Formula	Theory	Remark	Migration barrier of the pair of substitutional S and a vacancy on Cu sites (along [310]) [eV]	Migration barrier of the S interstitial or interstitialcy (along [310]) [eV]	Migration barrier of the S interstitial or interstitialcy (along [-130]) [eV]
S diffusion along the Cu Σ5(001) twist GB (fcc)	r2SCAN meta-GGA	this method missed its lab check; may depend on the cell's width	0.65	0.48	0.48